Calculated properties

- monoclinic HfO₂ (P2₁/c), Ti_Hf–Fᵢ pair: PBE0 (remark: Ti_Hf–F_i can rearrange into a lower defect; F_i can rearrange into a lower defect) binding energy of the complex (positive = bound) for Ti_Hf (q = 0) + Fᵢ (q = -1) -> (Ti_Hf–Fᵢ) (q = -1) 0.19 eV, binding energy of the complex (positive = bound) for Ti_Hf (q = -1) + Fᵢ (q = -1) -> (Ti_Hf–Fᵢ) (q = -2) -0.01 eV, binding energy of the complex (positive = bound) for Ti_Hf (q = -2) + Fᵢ (q = -1) -> (Ti_Hf–Fᵢ) (q = -3) -0.14 eV